Q: What does WC give for Hf2TiRh3Ni2B (Amm2) (remark: doubtful: it includes the strain energy of another functional's geometry)?
A: The energy of mixing from Hf3Rh3Ni2B and Ti3Rh3Ni2B in the P-62m structure is 12.53 meV/atom.